Calculated properties

monoclinic zirconium(IV) oxide (space group P21/c, no. 14), vanadium substituting for Zr, charge -2, spin 3/2, about C1 symmetry, nucleus: V with 6 O at 2.05 to 2.30 Å, part of the defect and with the most spin
functional: PBEsol on HSE06 geometries
remark: transition-metal guests' couplings missed their lab check; the orbital term is left out, and may be large
Fermi contact contribution to the ⁵¹V hyperfine coupling: -116 MHz
A_dip(⁵¹V) (A∥ = A_iso + 2A_dip): 5.08 MHz

SiH3SiH2SiH2(a) → SiH3SiH2(a) + SiH2(a), CoSi2(110), Co/Si termination
functional: RPBE//rev-vdW-DF2
remark: a bond is so stretched that an adsorbate may be little more than its pieces; the barrier may be far too high, as the path may not begin at the reactant's lowest pose
forward activation barrier from the adsorbed reactant: 0.47 eV

fluorinated bixbyite In2O3(111), with 10.1 F per nm², recoil ejection of InF from the surface, kick along the outward normal to the group InF as a whole with ligands that it shared with its neighbours, which has 2 In-O, 3 In-F and 1 F-In bonds to the surface and whose In lies 1.32 Å below the highest atom, 1.78 nm² cell at 0 K, one trajectory after a recoil of 11.77 eV, the departing fragment being the kicked atoms with any ligands that hung on them, less any that have broken away
functional: r²SCAN molecular dynamics
surface-ward force on the departing fragment at 120.39 fs: 3.44 eV/Å
surface-ward force on the departing fragment at 155.01 fs: 1.44 eV/Å
surface-ward force on the departing fragment at 189.98 fs: -0.17 eV/Å

clean (100) surface of MgO, one impact of a neutral 50 eV Ar atom, incident along the normal, aimed at a point 0.1 Å from the highest atom, which is O, on a line that passes 0.09 Å from O at the top and 0.10 Å from Mg 2.1 Å below the top, slab at 0 K, at the moment of the greatest force on the projectile
functional: r²SCAN+rVV10 on r²SCAN geometries
remark: not checked against measurements; one trajectory, not a mean
potential energy U, with U = 0 for the slab at rest and the projectile infinitely far away: 17.60 eV

bare W(110), ordered monolayer of the carboxylic acid C12H24O2 (R-COOH → RCOO* + ½ H2, R = undecyl), 4.04 molecules per nm², 2 per cell
functional: BEEF-vdW on rev-vdW-DF2 geometries
remark: not checked against measurements; a carboxylate has bent over, and binds through its carbon too
reaction energy per molecule relative to the uncoated surface and gas-phase molecules (negative = favorable): -2.36 eV

single tungsten adatom on molybdenum (110) subjected to 3% in-plane biaxial compression
functional: transition-state theory on r²SCAN+rVV10
remark: not checked against measurements
hop frequency per pathway in the easiest direction at 25 °C: 2.2 s⁻¹
hop frequency per pathway in the easiest direction at 100 °C: 540 s⁻¹
hop frequency per pathway in the easiest direction at 250 °C: 290000 s⁻¹
hop frequency per pathway in the easiest direction at 400 °C: 9.2e+06 s⁻¹

As_Ga near the Al2O3/cation-terminated In0.5Ga0.5As(001) interface, 3.1 Å into the In0.5Ga0.5As from interface 1, the upper cation-terminated (001) face of In0.5Ga0.5As against Al2O3, at a site bonded to 4 As
functional: hybrid DFT (HSE06)
remark: one site in one model; the defect moves or rebonds away from this site; this method missed its lab check
thermodynamic charge-state transition energy (+1/0) from the valence band top of In0.5Ga0.5As: 0.43 eV
depth of the (+1/0) level below the In0.5Ga0.5As conduction band minimum: 0.09 eV
ε(+1/0) − E_VBM, a-Al2O3: 2.81 eV
EC − Et (+1/0, a-Al2O3): 2.62 eV

amorphous indium gallium oxide with an atomic In:Ga ratio of 1:1, Ga atom (bonded to 4 O; 3.91 Å from the defect) at interstitial H (charge -1; as a hydroxyl; nearest metals Ga at 2.4 Å, In at 2.5 Å, In at 2.6 Å, Ga at 2.6 Å and Ga at 2.8 Å)
functional: HSE06 on r²SCAN geometries
remark: such values missed their lab check; a learned potential made the glass; it may ionize in a larger cell; metals trap two of the electrons, and in HSE06 such forms are almost never as stable as charge +1; includes a lasting rearrangement of the glass
C_Q(⁷¹Ga): -10.8 MHz

bare In0.5Ga0.5As(110), O atom (bonded to Ru, and to Ga and In of the surface) of intact adsorbed RuO4, coverage 0.69 per nm²
functional: HSE06 ΔSCF on r²SCAN+rVV10 geometries
remark: its lab check passed, but had no case like this; the alloy is an ordered stand-in; a bond of the surface opens; less sure, as electrons probably drifted into a level that the hole pulls down
O 1s core-level binding energy (CLBE, from the surface's pre-adsorption vacuum level, aligned to one measured peak): 535.17 eV

reaction Ti(N(CH3)2)2Cl2* + SiI3* → Ti(N(CH3)2)2Cl* + SiClI3* on Si/Ti-terminated C54-TiSi2(131) (axes a < b < c)
functional: harmonic transition-state theory on rev-vdW-DF2
remark: this method missed its lab check on barriers; close to its periodic image, so may depend on the cell's size; the barrier may be far too high, as the top wasn't joined to the reactant; no saddle, as the path falls straight to the products; a reactant or product has no intact minimum
log₁₀(k1/s⁻¹), forward step, per site with θ = 1 for each adsorbed reactant, T = 200 °C: -1.8
log₁₀(k1/s⁻¹), forward step, per site with θ = 1 for each adsorbed reactant, T = 300 °C: 0.9
log₁₀(k1/s⁻¹), forward step, per site with θ = 1 for each adsorbed reactant, T = 400 °C: 2.7

clean Ge(001)-2×1, reaction H2S(g) → SH* + H* (dissociative adsorption) at neighbouring atoms of two dimers in one row (bare Ge and bare Ge), 2.56 nm² cell
functional: transition-state theory on HSE06-D3(BJ)//r²SCAN+rVV10
remark: r2SCAN+rVV10 missed its lab check on barriers
log₁₀ of the first-order rate constant for reaction from the adsorbed state, in s⁻¹, at 300 °C: 9.9
log₁₀ of the first-order rate constant for reaction from the adsorbed state, in s⁻¹, at 400 °C: 10.2
log₁₀ of the first-order rate constant for reaction from the adsorbed state, in s⁻¹, at 500 °C: 10.4

α-AlF3(01-12) at the hexacoordinated surface site, ligand transfer F* + Al(CH3)3 → CH3* + AlF(CH3)2, which hands CH3 to a top Al atom (originally bonded to 6 F; already with 1 CH3 in place of as many F), 1.92 nm² cell
functional: RPBE//r²SCAN+rVV10
remark: not checked against measurements
adsorption energy before reaction (negative if bound): -0.53 eV

ordered Hf0.5Zr0.5O2 (space group Pc, no. 7), complex formed by F substituting for O and W substituting for Hf (F_O–W_Hf), polar orthorhombic phase, Hf and Zr in alternate (001) planes, charge +1, spin 1, on the O site with 2 Hf and 1 Zr at a mean 2.11 Å, about C1 symmetry, nucleus: Zr with 7 O at 2.03 to 2.29 Å, 3.38 Å from the atom with the most spin
functional: PBEsol on HSE06 geometries
remark: hardly checked against measurements for such a metal; the isotropic part lacks core polarization
anisotropic component (A∥ − A_iso)/2 of the ⁹¹Zr hyperfine tensor: -0.37 MHz

amorphous Al2O3 on amorphous SiO2, O atom (bonded to 1 Si at 1.63 Å and 2 Al at 1.84 to 2.15 Å; 2.7 Å from the defect's centre; 0.3 Å into the amorphous SiO2 from the interface) at an O vacancy with added 2 H (charge 0; 1.3 Å into the amorphous Al2O3 from the interface) in a stack
functional: HSE06 ΔSCF
remark: atoms' shifts narrowly missed their lab check; one small model of the interface
O 1s binding energy shift with respect to the same atom without the defect: -0.30 eV

amorphous In-Ga-Zn oxide (In:Ga:Zn = 4:1:1), Ga atom (bonded to 5 O; 3.56 Å from the defect) at interstitial H (charge -1; as a hydroxyl; nearest metals In at 2.6 Å, In at 2.7 Å, In at 2.7 Å, In at 2.7 Å and In at 2.7 Å)
functional: HSE06 on r²SCAN geometries
remark: such values missed their lab check; a learned potential made the glass; the structure isn't a minimum in HSE06; it may ionize in a larger cell; metals trap two of the electrons, and in HSE06 such forms are almost never as stable as charge +1
C_Q(⁷¹Ga): -12.8 MHz

single Y atom adsorbed on clean RuAl(110)
functional: transition-state theory on rev-vdW-DF2
remark: the same calculation in r2SCAN+rVV10 missed its lab check on barriers
hop frequency per pathway in the easiest direction at 25 °C: 3800 s⁻¹
hop frequency per pathway in the easiest direction at 100 °C: 250000 s⁻¹
hop frequency per pathway in the easiest direction at 250 °C: 2.9e+07 s⁻¹
hop frequency per pathway in the easiest direction at 400 °C: 4e+08 s⁻¹

sinoite (disilicon dinitride oxide), complex formed by B substituting for Si and N on the O site (B_Si–N_O), charge -1, spin 1/2, about C1 symmetry, nucleus: N with 3 Si at 1.71 to 1.74 Å, 2.72 Å from the atom with the most spin
functional: hybrid DFT (HSE06)
smallest-magnitude principal value of the ¹⁴N hyperfine tensor: 6.17 MHz
principal component of A(¹⁴N) with the second-largest magnitude: 6.25 MHz
largest-magnitude principal value of the ¹⁴N hyperfine tensor: 12.3 MHz
part of the ¹⁴N hyperfine constant a_iso due to core-electron spin polarization: -1.74 MHz

WSi2N4/WSi2N4 bilayer at 0° twist in AbBcBbA BcCaCcB registry, at +4% biaxial strain, sites lettered from the bottom, anions in capitals
functional: HSE06 on r²SCAN+rVV10 geometries
remark: not checked against measurements
theoretical band gap: 1.53 eV

one C atom on free-standing graphene with a 55-77 Stone-Wales defect
functional: HSE06-D3(BJ) on r²SCAN+rVV10 geometries
remark: r2SCAN+rVV10 missed the one such barrier measured; bonds of the sheet break open; changing places with one of the sheet's atoms may be far easier; partly strain, at r2SCAN+rVV10's lattice constant
energy at the permeation saddle point (free-atom limit taken as zero): -3.02 eV
energy relative to an adatom on the pristine sheet, at the transition state for passing through: -2.05 eV

In on P's site near the interface of Al2O3 on In-terminated InP(001), 7.8 Å into the InP from interface 2, the lower cation-terminated (001) face of InP against Al2O3, at a site bonded to 4 In
functional: hybrid DFT (HSE06)
remark: one site in one model; shallow levels aren't counted; includes a wider rearrangement of the stack; its depth differs with its charge
thermodynamically stable charge state for EF at the InP valence band maximum: 4 e
q(EF = E_CBM), InP: -1 e

lone Bi adatom at a square-microfaceted A step on Cu(111)
functional: transition-state theory on RPBE with r²SCAN+rVV10's prefactor
remark: the same calculation in r2SCAN+rVV10 missed its lab check on barriers; the prefactor is assumed, and may be tenfold off
push-out rate per path for descending the step at 25 °C: 1.3e+09 s⁻¹
push-out rate per path for descending the step at 100 °C: 5e+09 s⁻¹
push-out rate per path for descending the step at 250 °C: 2.4e+10 s⁻¹

monoclinic hafnium(IV) oxide (space group P21/c, no. 14), Bi substituting for Hf (Bi_Hf), charge 0, spin 1/2, about C1 symmetry, nucleus: Bi with 7 O at 2.12 to 2.41 Å, part of the defect and with the most spin
functional: hybrid DFT (HSE06)
remark: this charge is never the stable one
net spin within the atom's Voronoi cell: 0.239 electrons
s-projected spin magnetization within the atom's PAW sphere: 0.268 electrons
Np↑ − Np↓ in the atom's PAW sphere: -0.014 electrons
d-orbital spin population in the atom's PAW sphere: -0.002 electrons

near-interfacial O_i defect in a heterostructure of a-Al2O3 on bixbyite In2O3(001), 5.0 Å into the amorphous Al2O3 from interface 1, bonded to 2 Al + 1 O at charge 0, bonded to 3 Al at charge -2
functional: hybrid DFT (HSE06)
remark: one site in one model; a metastable level; its depth differs with its charge; this method missed its lab check; includes rebonding
configuration coordinate displacement ΔQ for the 0/-1 transition: 10.8 amu^½ Å

amorphous indium gallium oxide with an atomic In:Ga ratio of 1:5, O atom (bonded to 3 Ga; 3.00 Å from the defect) at an O vacancy (charge 0; the missing O was bonded to 1 In and 2 Ga; nearest metals In at 1.8 Å, Ga at 1.8 Å, Ga at 3.0 Å, Ga at 3.1 Å and Ga at 3.5 Å)
functional: HSE06 on r²SCAN geometries
remark: such values missed their lab check; a learned potential made the glass
C_Q (e²qQ/h) of ¹⁷O: 4.44 MHz